Simulation summary

| Formula | Space group | System | experiment | Method | Result |
|---|---|---|---|---|---|
| AlCuRuNb | Pmmm | (001) in-plane biaxial strain of +2.4% | - | LDA | electronic density of states near the Fermi level (within about 0.2 eV) 0.568 states/eV per atom; average vF 4.667 10⁵ m/s |
| 2H-WSe2 | - | - | bulk modulus = 72 GPa | GFN1-xTB (tight binding) | incompressibility 55 GPa |